DFT results

1. the reaction Co(tmeda)(C2H5)Cl* → Co(tmeda)(C2H4)Cl* + H* on Al/Co-terminated CoAl(110), tmeda: tetramethylethylenediamine: harmonic transition-state theory on r2SCAN+rVV10//rev-vdW-DF2 (remark: the same calculation in rev-vdW-DF2 missed its lab check on barriers; the energy of spin polarization is rev-vdW-DF2's; the program warned about an electronic state; the slab's lower magnetic state isn't used) log10 of the forward rate constant in s⁻¹ (200 °C) 11.4, log10 of the forward rate constant in s⁻¹ (300 °C) 11.7, log10 of the forward rate constant in s⁻¹ (400 °C) 11.9
2. reaction C2* → 2 C* on Ru(0001) precovered with 11.8 F per nm², slab cell with a surface area of 1.02 nm²: harmonic transition-state theory on r2SCAN+rVV10//rev-vdW-DF2 (remark: the same calculation in rev-vdW-DF2 missed its lab check on clean surfaces' barriers; the layer rearranges into a higher form than its reference, and a lower one may exist; the barrier may be too high, as the path starts above the reactants' lowest state) log10 of the forward rate constant in s⁻¹ (200 °C) -7.0, log10 of the forward rate constant in s⁻¹ (300 °C) -3.5, log10 of the forward rate constant in s⁻¹ (400 °C) -1.0
3. surface reaction MoF5_ads → MoF4_ads + F_ads on Mo(110) with 23.2 × 10¹⁴ cm⁻² of preadsorbed B, slab cell with a surface area of 1.12 nm²: harmonic transition-state theory on RPBE//rev-vdW-DF2 (remark: a ligand has nearly left the adsorbed molecule; the saddle has no imaginary mode on a rigid slab) log10 of the forward rate constant in s⁻¹ (200 °C) 12.8, log10 of the forward rate constant in s⁻¹ (300 °C) 12.8, log10 of the forward rate constant in s⁻¹ (400 °C) 12.8
4. reaction Mo(HN(CH3)2)(N(CH3)2)3(NH)* → Mo(N(CH3)2)3(NH)* + HN(CH3)2* on Mo/N-terminated β-Mo2N(001): harmonic transition-state theory on r2SCAN+rVV10//rev-vdW-DF2 (remark: the same calculation in rev-vdW-DF2 missed its lab check on barriers; the barrier may be too low, as DFT didn't follow the whole path; a much lower path may exist; the saddle is mainly another motion than the bond's breaking) log10 of the forward rate constant in s⁻¹ (200 °C) -4.0, log10 of the forward rate constant in s⁻¹ (300 °C) -0.5, log10 of the forward rate constant in s⁻¹ (400 °C) 1.9, log10 of the backward rate constant in s⁻¹ (300 °C, per site at unit coverages) -10.8
5. the reaction H2* → 2 H* on Ir(111) precovered with 1.2 (MeCp) per nm², 1.61 nm² cell: harmonic transition-state theory on optB88-vdW//rev-vdW-DF2 (remark: the same calculation in rev-vdW-DF2 missed its lab check on clean surfaces' barriers; a stray imaginary mode, so a lower structure may lie near; the saddle is mainly another motion than the bond's breaking) log10 of the forward rate constant in s⁻¹ (200 °C) 10.8, log10 of the forward rate constant in s⁻¹ (300 °C) 11.1, log10 of the forward rate constant in s⁻¹ (400 °C) 11.3, log10 of the backward rate constant in s⁻¹ (300 °C, per site at unit coverages) 7.6, log10 of the reaction probability per collision from the gas (300 °C, if the layer doesn't block it) -0.8
6. CH3CH(CH3)NCH2* → CH3CH(CH3)NCH* + H* on Al/Ni-terminated NiAl(110): harmonic transition-state theory on rev-vdW-DF2 (remark: this method missed its lab check on barriers) log10 of the forward rate constant in s⁻¹ (200 °C) 9.9, log10 of the forward rate constant in s⁻¹ (300 °C) 10.5, log10 of the forward rate constant in s⁻¹ (400 °C) 10.9, log10 of the backward rate constant in s⁻¹ (300 °C, per site at unit coverages) 7.8, log10 of the reaction probability per collision from the gas (300 °C) 0.0
7. ALD surface step Cu(CH3N(CH3)CH2C(CH3)O)* → Cu* + CH3N(CH3)CH2C(CH3)O* on the Al-terminated θ-CuAl2(001) slab: harmonic transition-state theory on r2SCAN+rVV10//rev-vdW-DF2 (remark: the same calculation in rev-vdW-DF2 missed its lab check on barriers; the saddle has no imaginary mode on a rigid slab) log10 of the forward rate constant in s⁻¹ (200 °C) 7.6, log10 of the forward rate constant in s⁻¹ (300 °C) 8.5, log10 of the forward rate constant in s⁻¹ (400 °C) 9.2
8. the reaction RhCp(CO)2* → RhCp(CO)* + CO* on Rh(111): harmonic transition-state theory on RPBE//rev-vdW-DF2 (remark: it probably has a faster way to split) log10 of the forward rate constant in s⁻¹ (200 °C) 12.4, log10 of the forward rate constant in s⁻¹ (300 °C) 12.5, log10 of the forward rate constant in s⁻¹ (400 °C) 12.5, log10 of the backward rate constant in s⁻¹ (300 °C, per site at unit coverages) 12.4, log10 of the reaction probability per collision from the gas (300 °C) 0.0
9. cyclo[CH(SiH2)CHCHCHCH]* → cyclo[CH(SiH)CHCHCHCH]* + H* on Ni-terminated δ-Ni2Si(100) (axes b < a < c): harmonic transition-state theory on rev-vdW-DF2 (remark: this method missed its lab check on barriers) log10 of the forward rate constant in s⁻¹ (200 °C) 11.2, log10 of the forward rate constant in s⁻¹ (300 °C) 11.6, log10 of the forward rate constant in s⁻¹ (400 °C) 11.9, log10 of the backward rate constant in s⁻¹ (300 °C, per site at unit coverages) 11.9
10. the reaction CH3CO* → CH3* + CO* on Ni(111): harmonic transition-state theory on r2SCAN+rVV10//rev-vdW-DF2 (remark: the same calculation in rev-vdW-DF2 missed its lab check on barriers) log10 of the forward rate constant in s⁻¹ (200 °C) 3.3, log10 of the forward rate constant in s⁻¹ (300 °C) 5.0, log10 of the forward rate constant in s⁻¹ (400 °C) 6.3, log10 of the backward rate constant in s⁻¹ (300 °C, per site at unit coverages) -2.3
11. F atom transfer from adsorbed SiFI3 to the Si-terminated C54-TiSi2(111) surface, leaving SiI3*: harmonic transition-state theory on r2SCAN+rVV10//rev-vdW-DF2 (remark: the same calculation in rev-vdW-DF2 missed its lab check on barriers; the path may rise further; only an estimate, as no saddle converged; further bonds break past the saddle) log10 of the forward rate constant in s⁻¹ (200 °C) 8.6, log10 of the forward rate constant in s⁻¹ (300 °C) 9.3, log10 of the forward rate constant in s⁻¹ (400 °C) 9.7, log10 of the backward rate constant in s⁻¹ (300 °C, per site at unit coverages) 3.4, log10 of the reaction probability per collision from the gas (300 °C) -2.9
12. cleavage of chlorine from surface-bound SiCl2OCH3, with SiClOCH3 and Cl both staying adsorbed, on TaSi2(10-12) terminated by silicon: harmonic transition-state theory on optB88-vdW//rev-vdW-DF2 (remark: the same calculation in rev-vdW-DF2 missed its lab check on barriers; the surface itself rearranges) log10 of the forward rate constant in s⁻¹ (200 °C) 7.4, log10 of the forward rate constant in s⁻¹ (300 °C) 8.1, log10 of the forward rate constant in s⁻¹ (400 °C) 8.6, log10 of the backward rate constant in s⁻¹ (300 °C, per site at unit coverages) 9.8
13. ligand detachment on Al-terminated RuAl(100) (Al(N(CH3)3) → Al + N(CH3)3, all species adsorbed): harmonic transition-state theory on r2SCAN+rVV10//rev-vdW-DF2 (remark: the same calculation in rev-vdW-DF2 missed its lab check on barriers; only an estimate, as no saddle converged) log10 of the forward rate constant in s⁻¹ (200 °C) 10.6, log10 of the forward rate constant in s⁻¹ (300 °C) 11.0, log10 of the forward rate constant in s⁻¹ (400 °C) 11.3
14. CH3C(CH2)O* → CH3C(CH)O* + H* on Cu(111): harmonic transition-state theory on optB88-vdW//rev-vdW-DF2 (remark: the same calculation in rev-vdW-DF2 missed its lab check on barriers) log10 of the forward rate constant in s⁻¹ (200 °C) 1.7, log10 of the forward rate constant in s⁻¹ (300 °C) 3.7, log10 of the forward rate constant in s⁻¹ (400 °C) 5.1, log10 of the backward rate constant in s⁻¹ (300 °C, per site at unit coverages) 6.4
15. CH3OH* → CH3O* + H* on W(110): harmonic transition-state theory on optB88-vdW//rev-vdW-DF2 (remark: the same calculation in rev-vdW-DF2 missed its lab check on barriers) log10 of the forward rate constant in s⁻¹ (200 °C) 10.3, log10 of the forward rate constant in s⁻¹ (300 °C) 10.7, log10 of the forward rate constant in s⁻¹ (400 °C) 11.0, log10 of the backward rate constant in s⁻¹ (300 °C, per site at unit coverages) -2.2, log10 of the reaction probability per collision from the gas (300 °C) 0.0
16. Cl loss from SiClN(C(CH3)(NCH3))(CH3)* to give SiN(C(CH3)(NCH3))(CH3)* + Cl* on the Ru/Si-terminated (110) facet of RuSi (CsCl prototype): harmonic transition-state theory on rev-vdW-DF2 (remark: this method missed its lab check on barriers; the surface itself rearranges) log10 of the forward rate constant in s⁻¹ (200 °C) 2.1, log10 of the forward rate constant in s⁻¹ (300 °C) 4.0, log10 of the forward rate constant in s⁻¹ (400 °C) 5.3
17. reaction HI* → H* + I* on Ni/Si-terminated NiSi(010) (axes b < a < c): harmonic transition-state theory on optB88-vdW//rev-vdW-DF2 (remark: the same calculation in rev-vdW-DF2 missed its lab check on barriers; no saddle was found on the path) log10 of the forward rate constant in s⁻¹ (200 °C) 12.9, log10 of the forward rate constant in s⁻¹ (300 °C) 13.1, log10 of the forward rate constant in s⁻¹ (400 °C) 13.1, log10 of the backward rate constant in s⁻¹ (300 °C, per site at unit coverages) 0.0, log10 of the reaction probability per collision from the gas (300 °C) 0.0
18. SiF2CH3* → SiFCH3* + F* on Co/Si-terminated CoSi(100): harmonic transition-state theory on r2SCAN+rVV10//rev-vdW-DF2 (remark: the same calculation in rev-vdW-DF2 missed its lab check on barriers; no saddle was found on the path; the slab's lower magnetic state isn't used) log10 of the forward rate constant in s⁻¹ (200 °C) 8.7, log10 of the forward rate constant in s⁻¹ (300 °C) 9.7, log10 of the forward rate constant in s⁻¹ (400 °C) 10.4
19. conversion of Ti(CH3CH(CH2)CH3)(CH3)Cl2* to Ti(CH3)Cl2* plus CH3CH(CH2)CH3* on the Al3Ti(110) slab terminated by aluminum: harmonic transition-state theory on optB88-vdW//rev-vdW-DF2 (remark: the same calculation in rev-vdW-DF2 missed its lab check on barriers) log10 of the forward rate constant in s⁻¹ (200 °C) 8.4, log10 of the forward rate constant in s⁻¹ (300 °C) 9.4, log10 of the forward rate constant in s⁻¹ (400 °C) 10.1, log10 of the backward rate constant in s⁻¹ (300 °C, per site at unit coverages) 10.0
20. cyclo[CH2CH2CH2CH2CH2]_ads → cyclo[CH2CH2CH2CH2CH]_ads + H_ads at the Al/Rh-terminated RhAl(110) surface: harmonic transition-state theory on RPBE//rev-vdW-DF2 (remark: the reactant is unbound in this method, so this means little) log10 of the forward rate constant in s⁻¹ (200 °C) 2.9, log10 of the forward rate constant in s⁻¹ (300 °C) 4.7, log10 of the forward rate constant in s⁻¹ (400 °C) 5.9
21. SiF3N(CH3)2* ⟶ SiF2N(CH3)2* + F* at the Si-terminated (011) facet of IrSi (lattice constants b < a < c): harmonic transition-state theory on r2SCAN+rVV10//rev-vdW-DF2 (remark: the same calculation in rev-vdW-DF2 missed its lab check on barriers; the saddle is mainly another motion than the bond's breaking) log10 of the forward rate constant in s⁻¹ (200 °C) 10.5, log10 of the forward rate constant in s⁻¹ (300 °C) 10.8, log10 of the forward rate constant in s⁻¹ (400 °C) 11.0, log10 of the backward rate constant in s⁻¹ (300 °C, per site at unit coverages) -4.4, log10 of the reaction probability per collision from the gas (300 °C) 0.0
22. reaction SiCl* + H* → HCl* + Si* on Si-terminated tetragonal MoSi2(112) precovered with 14.5 O per nm², slab cell with a surface area of 1.24 nm²: harmonic transition-state theory on r2SCAN+rVV10//rev-vdW-DF2 (remark: the same calculation in rev-vdW-DF2 missed its lab check on clean surfaces' barriers; the surface itself rearranges; the layer rearranges into a higher form than its reference, and a lower one may exist; the layer has a lower arrangement that the search missed; the barrier may be too high, as the path starts above the reactants' lowest state; may include a further rebuilding of the surface) log10 of the forward rate constant in s⁻¹ (200 °C, per site at unit coverages) -20.6, log10 of the forward rate constant in s⁻¹ (300 °C, per site at unit coverages) -14.7, log10 of the forward rate constant in s⁻¹ (400 °C, per site at unit coverages) -10.5, log10 of the backward rate constant in s⁻¹ (300 °C, per site at unit coverages) 6.3
23. the reaction Co(tmeda)Cl2* + Si* → Co(tmeda)Cl* + SiCl* on Si-terminated CoSi2(111), tmeda: tetramethylethylenediamine: harmonic transition-state theory on RPBE//rev-vdW-DF2 (remark: only an estimate, as no saddle converged) log10 of the forward rate constant in s⁻¹ (200 °C, per site at unit coverages) 3.3, log10 of the forward rate constant in s⁻¹ (300 °C, per site at unit coverages) 4.6, log10 of the forward rate constant in s⁻¹ (400 °C, per site at unit coverages) 5.5, log10 of the backward rate constant in s⁻¹ (300 °C, per site at unit coverages) -0.4
24. the reaction Al(CH3)F* → AlF* + CH3* on Al-terminated γ-TiAl(110): harmonic transition-state theory on RPBE//rev-vdW-DF2 (remark: only an estimate, as no saddle converged) log10 of the forward rate constant in s⁻¹ (200 °C) 7.0, log10 of the forward rate constant in s⁻¹ (300 °C) 7.9, log10 of the forward rate constant in s⁻¹ (400 °C) 8.6, log10 of the backward rate constant in s⁻¹ (300 °C, per site at unit coverages) 11.4